According to r2SCAN+U+rVV10 shifted to the HSE06 gap, Cl6 Cs2 Tl1 W1 (space group Fm-3m, cubic) has a refractive index in the long-wavelength limit of 1.92, a high-frequency dielectric constant of 3.70, a 589 nm refractive index of 2.00, an Abbe number of 15, an optical absorption edge at 1 μm⁻¹ (direct transitions only) of 3.32 eV and a calculated excess of the optical onset over the energy gap of 0.13 eV.
According to r2SCAN shifted to the HSE06 gap, Bi2 Ge1 O5 (space group Pnma, orthorhombic) has a refractive index in the long-wavelength limit of 2.16, a high-frequency dielectric constant of 4.66, a 589 nm refractive index of 2.23, a zero-frequency electronic birefringence Δn(0) of 0.086, a Δn(589 nm) of 0.098 and an Abbe number of 24.
At the r2SCAN shifted to the HSE06 gap level, Ho3 N4 O1 P1 (space group I4/mcm, tetragonal) shows a refractive index in the long-wavelength limit of 2.41, a high-frequency dielectric constant of 5.79, a 589 nm refractive index of 2.49, a zero-frequency electronic birefringence Δn(0) of 0.012, a Δn(589 nm) of 0.021 and an Abbe number of 23.
According to r2SCAN shifted to the HSE06 gap, Ga2 Na8 O7 (space group P2_1/c, monoclinic) has a refractive index in the long-wavelength limit of 1.64, a high-frequency dielectric constant of 2.69, a 589 nm refractive index of 1.68, a zero-frequency electronic birefringence Δn(0) of 0.014, a Δn(589 nm) of 0.014 and an Abbe number of 25.
At the r2SCAN+rVV10 shifted to the HSE06 gap level, Br6 Pu1 Sr1 (space group R-3, rhombohedral) shows a refractive index in the long-wavelength limit of 1.95, a high-frequency dielectric constant of 3.81, a 589 nm refractive index of 2.19, a zero-frequency electronic birefringence Δn(0) of 0.044, a Δn(589 nm) of 0.222 and an optical absorption edge at 1 μm⁻¹ (direct transitions only) of 2.11 eV.
At the r2SCAN+U shifted to the HSE06 gap level, α-cobalt(II) sulfate shows a refractive index in the long-wavelength limit of 1.72, a high-frequency dielectric constant of 2.95, a 589 nm refractive index of 1.74, a zero-frequency electronic birefringence Δn(0) of 0.029, a Δn(589 nm) of 0.033 and an Abbe number of 57.
According to r2SCAN shifted to the HSE06 gap, Bi2 Fe1 Hf2 Ni1 (space group I-42d, tetragonal) has a refractive index in the long-wavelength limit of 4.41, a high-frequency dielectric constant of 19.5, a 589 nm refractive index of 5.38, a zero-frequency electronic birefringence Δn(0) of 0.040, a Δn(589 nm) of 0.362 and an optical absorption edge at 1 μm⁻¹ (direct transitions only) of 1.52 eV.
According to r2SCAN+rVV10 shifted to the HSE06 gap, Cl6 Cs1 Rb2 Sc1 (space group P2_1/c, monoclinic) has a refractive index in the long-wavelength limit of 1.63, a high-frequency dielectric constant of 2.67, a 589 nm refractive index of 1.66, a zero-frequency electronic birefringence Δn(0) of 0.007, a Δn(589 nm) of 0.007 and an Abbe number of 40.